Calculated properties

| formula | system | functional | remark | ¹⁷O C_Q [MHz] |
|---|---|---|---|---|
| low-density a-InGaZnO<sub>4</sub> (ρ = 5.53 g/cm³) | O atom (bonded to 1 In, 1 Ga and 1 Zn; 2.90 Å from the defect) at interstitial H (charge -1; as H on metal; nearest metals In at 1.8 Å, In at 2.0 Å, In at 3.3 Å, Zn at 3.4 Å and Ga at 3.4 Å) | HSE06 on r²SCAN geometries | such values missed their lab check; a learned potential made the glass; usually not the lowest form at this charge; the sign means little, as η is near 1 | -2.90 |